Computed values

rhombohedral Ti$_2$PdN(11-20) surface (#166), 5.9 Å film
functional: DFT-r2SCAN
mean distance to the nearest neighbour: 2.153 Å
distance between the film's outermost nuclei: 4.370 Å
shortest distance between two atoms: 1.921 Å

TlO4Br (Pnma), (001) surface, 7.6 Å film
functional: DFT-r2SCAN
mean distance to the nearest neighbour: 1.833 Å
distance between the film's outermost nuclei: 6.858 Å
shortest distance between two atoms: 1.618 Å

MoFe4 (I4/m), (110) surface, 9.0 Å film
functional: DFT-PBEsol
mean distance to the nearest neighbour: 2.427 Å
distance between the film's outermost nuclei: 8.016 Å
shortest distance between two atoms: 2.398 Å

hexagonal La$_2$Cu$_6$P$_3$(10-10) surface (#189), 6.2 Å film
functional: DFT-r2SCAN
mean distance to the nearest neighbour: 2.437 Å
distance between the film's outermost nuclei: 4.417 Å
shortest distance between two atoms: 2.303 Å

trigonal HfZrN(11-20) surface (#156), 14.5 Å film
functional: DFT-r2SCAN
mean distance to the nearest neighbour: 2.197 Å
distance between the film's outermost nuclei: 13.01 Å
shortest distance between two atoms: 2.066 Å

RaTe, (110)-oriented film, about 13 Å thick, with Ba for the outermost Ra
functional: DFT-PBEsol
mean distance to the nearest neighbour: 3.450 Å
height between the outermost atoms: 9.971 Å
distance from a replaced site to the nearest atom of the rest of the film: 3.366 Å

hexagonal delafossite YCuO$_2$(11-20) surface, 5.3 Å film
functional: DFT-HSE06
mean distance to the nearest neighbour: 1.901 Å
distance between the film's outermost nuclei: 3.303 Å
shortest distance between two atoms: 1.805 Å

orthorhombic Ru$_2$Co$_2$NiAl$_5$(010) surface (#38), 6.1 Å film
functional: DFT-r2SCAN
mean distance to the nearest neighbour: 2.493 Å
distance between the film's outermost nuclei: 4.162 Å
shortest distance between two atoms: 2.429 Å

monoclinic InAl$_3$As$_3$Sb(010) surface (#8), 4.2 Å film
functional: DFT-HSE06
mean distance to the nearest neighbour: 2.453 Å
distance between the film's outermost nuclei: 3.221 Å
shortest distance between two atoms: 2.389 Å

Fe5C2 (C2/c), (001) surface, 4.9 Å film
functional: DFT-PBEsol
mean distance to the nearest neighbour: 1.949 Å
distance between the film's outermost nuclei: 3.915 Å
shortest distance between two atoms: 1.912 Å

monoclinic InAlTe$_3$(010) surface (#14), 16.2 Å film
functional: DFT-r2SCAN
mean distance to the nearest neighbour: 2.638 Å
distance between the film's outermost nuclei: 15.72 Å
shortest distance between two atoms: 2.515 Å

KLi2AcBi2 (P-3m1), (11-20) surface, 9.8 Å film
functional: DFT-HSE06
mean distance to the nearest neighbour: 3.002 Å
distance between the film's outermost nuclei: 8.345 Å
shortest distance between two atoms: 2.712 Å

rhombohedral MgHg$_3$SeTe$_3$(11-20) surface (#160), 4.5 Å film
functional: DFT-r2SCAN
mean distance to the nearest neighbour: 2.690 Å
distance between the film's outermost nuclei: 2.976 Å
shortest distance between two atoms: 2.590 Å

orthorhombic RbSr$_2$TaO$_5$(100) surface (#71), 8.0 Å film
functional: DFT-HSE06
mean distance to the nearest neighbour: 2.165 Å
distance between the film's outermost nuclei: 6.399 Å
shortest distance between two atoms: 1.864 Å

PdAg2 (Pnma), (001) surface, 4.5 Å film
functional: DFT-r2SCAN
mean distance to the nearest neighbour: 2.730 Å
distance between the film's outermost nuclei: 2.719 Å
shortest distance between two atoms: 2.694 Å

Ca$_3$Mg$_4$Y$_2$, (0001)-oriented film, about 10 Å thick (on the ordered crystal's own axes), with Na for the outermost Ca
functional: DFT-PBEsol
mean distance to the nearest neighbour: 3.223 Å
height between the outermost atoms: 9.061 Å
distance from a replaced site to the nearest atom of the rest of the film: 3.251 Å

trigonal Hg$_2$Zn$_2$SeTe$_3$(11-20) surface (#156), 4.4 Å film
functional: DFT-r2SCAN
mean distance to the nearest neighbour: 2.574 Å
distance between the film's outermost nuclei: 3.026 Å
shortest distance between two atoms: 2.565 Å

MgLaSc₂Pd₄ (R3̄m, No. 166), (112̄0) surface, 6.8 Å film
functional: DFT-r2SCAN
mean distance to the nearest neighbour: 2.717 Å
distance between the film's outermost nuclei: 4.788 Å
shortest distance between two atoms: 2.641 Å

hexagonal PdZn$_5$(10-10) surface (#189), 12.2 Å film
functional: DFT-r2SCAN
mean distance to the nearest neighbour: 2.614 Å
distance between the film's outermost nuclei: 10.66 Å
shortest distance between two atoms: 2.571 Å

monoclinic Ti$_2$Mo$_3$Si$_4$(100) surface (#14), 12.3 Å film
functional: DFT-r2SCAN
mean distance to the nearest neighbour: 2.466 Å
distance between the film's outermost nuclei: 11.36 Å
shortest distance between two atoms: 2.379 Å

tetragonal In$_4$Sn(100) surface (#125), 12.9 Å film
functional: DFT-r2SCAN
mean distance to the nearest neighbour: 3.028 Å
distance between the film's outermost nuclei: 11.91 Å
shortest distance between two atoms: 2.973 Å

monoclinic Bi$_2$Ge$_2$O$_7$(110) surface (#12), 11.3 Å film
functional: DFT-HSE06
mean distance to the nearest neighbour: 1.827 Å
distance between the film's outermost nuclei: 9.962 Å
shortest distance between two atoms: 1.703 Å

hexagonal Ni$_2$PTe$_2$ (#194), free-standing 2D crystal, 1 layer
functional: r²SCAN+D3(BJ)
mean distance to the nearest neighbour: 2.423 Å
height between the outermost atoms: 5.263 Å
lattice constant a: 3.565 Å

rhombohedral Sr$_2$AuAl(11-20) surface (#160), 4.5 Å film
functional: DFT-r2SCAN
mean distance to the nearest neighbour: 2.811 Å
distance between the film's outermost nuclei: 2.747 Å
shortest distance between two atoms: 2.523 Å